* Y2GeBr2 (R-3m): r²SCAN+D3(BJ) hole mass (harmonic mean over directions) 0.552 m_e
* rhombohedral Ni3Se2 (R32): HSE03 density of states within about 0.2 eV of the Fermi level 0.352 states/eV per atom
* PbZnS2 (Pmn2_1): HSEsol calculated band gap 0.96 eV
* GeAsSe (Pnna), -1.5% biaxial strain in the (001) plane: HSE06+D3(BJ) calculated smallest direct gap 2.584 eV